Simulation summary

Formula  System  Functional  Remark  Result
polar orthorhombic (Pca21) ZrO2 with Ti on 3.12% of the cation sites  stress-free, one quasi-random Zr31TiO64 cell  PBEsol  -  mean static relative permittivity at constant strain 27.7; static dielectric constant along the long a axis at fixed strain 23.6; static dielectric tensor component ε22 at constant strain 30.5; static dielectric constant along the polar c axis at fixed strain 29.0
tetragonal (P42/nmc) HfO2  clamped to the polar phase's (101) plane at +3% biaxial strain, in its own lowest orientation  r2SCAN  the same calculation in r2SCAN+rVV10 missed its lab check; the tetragonal cell is distorted, and is tetragonal only on average  mean static relative permittivity at constant strain 25.4; static permittivity normal to the film at fixed strain, with its fourfold axis at about 45° to the film's normal 23.4; lowest principal low-frequency permittivity at constant strain, electronic plus ionic 18.7; intermediate principal static dielectric constant (strain-clamped) 27.5; largest principal static εr at constant strain 29.9